Simulation summary

At the DFT-r2SCAN level, SrMg2Cu2 (I4/mmm) shows a heat of formation of 0.0 eV per atom. At the DFT-r2SCAN level, RuCl2F6 (R-3) (remark: doubtful: it includes the strain energy of another functional's geometry) shows a heat of formation of -1.4 eV per atom. At the MACE-MPA-0 (machine-learned potential) level, Ni5CuSb2 (R-3m) (R-3m order with 50% unlike pairs) shows a heat of formation of 0.0 eV per atom. According to DFT-r2SCAN, AuTePSe (R3m) has a heat of formation of 0.2 eV per atom. At the DFT-HSE06 level, Nb2VPt (P4_2/mmc) (spins ferromagnetic) (remark: doubtful) shows a heat of formation of -0.5 eV per atom. According to MS0, Pb4S2SeTe (I-42m) has a heat of formation of -0.3 eV per atom. At the DFT-HSE06 level, IrNiCu2Ag3 (Cm) shows a heat of formation of 0.3 eV per atom. At the PET-MAD-S 1.6 (machine-learned potential) level, Ti2WS2Se4 (P3m1) (remark: doubtful: it includes the strain energy of another functional's geometry) shows a heat of formation of -1.0 eV per atom.